Calculated properties

PBEsol+SOC predicts that rhombohedral lanthanum ferrite [R-3c] (-1.2% biaxial strain parallel to (0001)) has a magnetic moment of 0.68 Bohr magnetons per atom. When unstrained LaFeO3 (orthorhombic perovskite, Pnma) is measured, the saturation moment per atom is 0.0088 μB (single crystal, in a saturating field, weak ferromagnetic moment of canted antiferromagnet, bulk).
rVV10 gives MnCd2I5Cl [Cm] (+3% strain applied along the [100] axis) a magnetic moment of 0.56 Bohr magnetons per atom.
r2SCAN meta-GGA predicts that Co6VTa [Cmmm] (remark: doubtful) has a magnetic moment of 0.76 Bohr magnetons per atom.
HSE06 hybrid DFT gives Ag2Pd5Ni [P2/m] (lattice fixed to that of Pd5PtAg2) a magnetic moment of 0.30 Bohr magnetons per atom.
HISS gives Co3IrHf2 [R-3m] a magnetic moment of 0.59 Bohr magnetons per atom.
DFT (PBEsol) predicts that MnCo4 [I4/m] (remark: doubtful) has a magnetic moment of 0.54 Bohr magnetons per atom.
DFT-LDA gives CdI2-type vanadium diiodide [P-3m1] (-1.5% strain applied along the [1-100] axis) a magnetic moment of 1.00 Bohr magnetons per atom.
optB88-vdW gives NiCuBa2O4 [C2/m] a magnetic moment of 0.12 Bohr magnetons per atom.
SCAN+rVV10 predicts that GaAu2Mn [Fm-3m] has a magnetic moment of 1.04 Bohr magnetons per atom.
PBEsol+SOC gives AgV [P4/nmm] (lattice fixed to that of TiAg) a magnetic moment of 0.47 Bohr magnetons per atom.
PBEsol+SOC gives NiRh2Sc [P4/mmm] (lattice fixed to that of ScRh2Pt) a magnetic moment of 0.00 Bohr magnetons per atom.
HSE06 hybrid DFT gives RhMn [Pm-3m] (remark: not the ground state) a magnetic moment of 0.00 Bohr magnetons per atom.